First-principles data

Crystal  System  Theory  Remark  Log10 of the prefactor of the reaction from the adsorbed state in s⁻¹ (250 °C)  Log10 of the rate constant of the reaction from the adsorbed state in s⁻¹ (250 °C)
bare cubic TaN(100), distorted  reaction [C2H5O]* + Hf(NMe2)4 → NMe2* + [C2H5O]Hf(NMe2)3 (Hf(NMe2)4 = tetrakis(dimethylamido)hafnium) at a full inhibitor layer of ethanol (bound by EtOH → C2H5O* + ½ H2; 7.8 per nm²), less one molecule per cell,, 1.54 nm² surface unit cell, gas-phase pressure of 10 Pa  transition-state theory on r2SCAN+rVV10  not checked against measurements; a structure isn't fully relaxed; from a constrained structure, not a true saddle; its electronic state is in doubt; the ideal slab's distortion is peculiar to this cell; with estimated vibrations  6.6  -38.8
Si-H/NH-terminated β-Si3N4(0001) (6.0 and 6.0 nm⁻², respectively)  reaction Si-H* + MoCl5 → Si-MoCl4* + HCl, 1.50 nm² surface unit cell, gas-phase pressure of 10 Pa  transition-state theory on r2SCAN+rVV10  this method missed its lab check on sticking probabilities; an approximate top, which may be no true saddle; includes a rearrangement of the surface; the adsorbed molecule has a nearly broken bond  13.2  -0.7